First-principles data

Compound & Space group & Case & Theory & Remark & Result \\
\hline
V2Al3 intermetallic & Cmcm, #63 & - & DFT (LDA) & - & calculated band gap 0.0 eV \\
Sb1 Sc1 Te1 & I4/mmm, #139 & Se_Te defect, substituted fraction x = 1/10 & MS1 & - & substitution energy -0.4 eV \\
Mg2Cd3SeSTe3 & C2221 & - & DFT-r2SCAN & - & energy of formation -0.8 eV per atom \\
cesium silver lead chloride Cs2AgPbCl6 & I4/m, #87 & neutral v_Pb defect, supercell of 40 atoms & HSE12s & doubtful: the average over energy may be far from the value at the Fermi level itself, and can even change the other way & density of states within about 0.4 eV of the Fermi level 0.118 states/eV per atom \\
hafnium boride HfB2 & P-3m1, #164 & S_B defect, substituted fraction x = 1/36 & DFT-HSE06 & - & substitution energy 5.6 eV \\
ytterbium gold silicide YbAu2Si2 & - & (100)-oriented slab, ≈11 Å thick, Au → Ni substitution at the outermost Au sites & DFT-r2SCAN & - & density of states within about 0.2 eV of the Fermi level 0.449 states/eV per atom \\
yttrium iron germanide Y3Fe2Ge7 & P2/m, #10 & neutral Fe_i defect, 24-atom supercell, referenced to the pure elements & DFT-HSE06 & doubtful: it includes the strain energy of another functional's geometry & defect formation energy 0.0 eV \\
Ti2CoIn intermetallic & C2/m, #12 & (100) face, film thickness 12.3 Å & DFT (LDA) & doubtful: it includes the strain energy of another functional's geometry & surface energy 1.9 J/m² \\
C1 P1 Ru2 Y1 (100) surface & Cmcm, #63 & film thickness 5.6 Å & r2SCAN+SOC & - & density of states within about 0.2 eV of the Fermi level 0.659 states/eV per atom \\
Ti2Ag intermetallic & I4/mmm, #139 & Si_Ag defect, substituted fraction x = 1/9 & DFT-HSE06 & - & density of states within about 0.4 eV of the Fermi level 0.482 states/eV per atom \\
Ge1 Mn4 S8 (001) surface & F-43m, #216 & film thickness 9.3 Å & DFT (LDA) & - & net moment 1.1 μB per atom \\
ordered MoTa1.5Nb0.5AlC3 & Pm, #6 & - & PET-MAD-S 1.6 (machine-learned potential) & - & volume 12 Å³ per atom \\
Ca4 F5 H3 & Pm, #6 & - & DFT-HSE06 & - & mean distance from F to its 3 nearest neighbours 2.377 Å; mean distance from H to its 3 nearest neighbours 2.316 Å \\
CaMgAl intermetallic & P-62m, #189 & (10-10) face, film thickness 6.8 Å & WC & doubtful: it includes the strain energy of another functional's geometry & surface energy 1.0 J/m² \\
Ba3Nb2CrO9 & P-3m1 & - & r2SCAN+rVV10 & - & volume 13 Å³ per atom \\
F1 O1 V1 (001) surface & P41212, #92 & film thickness 7.6 Å & DFT-r2SCAN & - & ionization potential 3.7 eV \\
Co1 Cs2 F1 S2 & P-3m1, #164 & neutral F_i defect, 24-atom supercell, referenced to the pure elements & r2SCAN+rVV10 & - & defect formation energy -2.2 eV \\
ZrMoAl6 & P4/mmm & neutral O interstitial, 32-atom cell & DFT-PBEsol & - & density of states within about 0.4 eV of the Fermi level 0.392 states/eV per atom \\
Ge1 Mn1 Se4 & P2/m, #10 & - & DFT-HSE06 & - & calculated band gap 0.0 eV \\
CsRbTeF6 & P3 & neutral Li interstitial, 27-atom cell & r2SCAN+D4 & - & net spin moment of the cell 1 μB; largest spin moment on one atom 0.225 μB \\
hexagonal Ti3Sn & - & Ir_Sn defect, substituted fraction x = 1/6 & DFT-HSE06 & - & density of states within about 0.4 eV of the Fermi level 0.692 states/eV per atom \\
Sn3Pb3O8 & Pm & - & DFT (LDA) & doubtful: it includes the strain energy of another functional's geometry & energy of formation -1.3 eV per atom \\
CaNi2Zn3 intermetallic & P6/mmm, #191 & Sn_Zn defect (site 1 of 2), Sn doping level: 5.56% & DFT-PBEsol & - & density of states within about 0.4 eV of the Fermi level 0.479 states/eV per atom \\
C1 N1 S2 Sc3 Y1 & C2/m, #12 & - & DFT-r2SCAN & - & energy of formation -1.9 eV per atom \\